Calculated properties

Compound, Symmetry, Method, Shear modulus μ [GPa], Elastic modulus (E) [GPa], observed
monoclinic Ga2S3, Cc, r2SCAN, 27, 65, -
RhDyGe, Pnma, r2SCAN, 59, 154, -
Sn6HfTe8, R-3, r2SCAN+rVV10, 9, 22, -
W2B, I4/mcm, r2SCAN, 171, 442, -
Ba3ScB3O9, R-3, r2SCAN, 43, 110, -
Al2Si2O7, C2/m, r2SCAN, 76, 201, -
TaHfN, P-3m1, r2SCAN, 143, 358, -
BaYFe2O5, Pmma, r2SCAN+U, 62, 163, -
Co2SrO4, Pmmn, r2SCAN, 70, 182, -
RaGaAlSe4, P4/nbm, r2SCAN+rVV10, 16, 42, -
karrooite (magnesium dititanate), Cmcm, r2SCAN+rVV10, 79, 208, Young's modulus = 250 GPa (298 K)
AlPr3N, Pm-3m, r2SCAN, 55, 133, -
AlScMgO4, P2/m, r2SCAN, 88, 226, -
SnHg2GeAs4, I-4, r2SCAN+rVV10, 28, 72, -
Ti8W2Ir, C2/m, PBEsol, 58, 157, -
NbTiBiO6, P1, r2SCAN+U, 60, 153, -